Task: estimate the r2SCAN result for an O atom (bonded to 2 In and 1 Ga; 2.59 Å from the defect) at an O vacancy holding one H (charge +1; as H on metal; the missing O was bonded to 3 In and 1 Ga; nearest metals In at 2.0 Å, In at 2.4 Å, Ga at 2.5 Å, In at 2.6 Å and In at 2.8 Å) in amorphous In-Ga-O with In:Ga = 3:1 (remark: not checked against measurements; a learned potential made the glass; includes a lasting rearrangement of the glass; without the cell's charged background, about 0.2 eV higher per unit of positive charge; with the core hole its sign may differ).
Answer: initial-state O 1s binding-energy shift (relative to its element's mean in the defect-free film) 0.26 eV and initial-state O 1s binding-energy shift (relative to the same atom without the defect) 0.56 eV

Q: What does PBEsol on HSE06 geometries give for the Y_{La}–Hf_{La} center in hexagonal La₂O₃ (charge 0, spin 1/2, about C1 symmetry, nucleus: La with 7 O at 2.34 to 2.67 Å, 6.59 Å from the atom with the most spin)?
A: The net spin on the atom (in its Voronoi cell) is 0.008 electrons.